crystal	symmetry	method	result
AsIn$_{2}$N	Cm	PET-OMAD-S (machine-learned potential)	atomic volume 20.9 Å³ per atom
GeO$_{8}$Si$_{2}$Sn	Pm	PBE	CBM effective mass 0.33 mₑ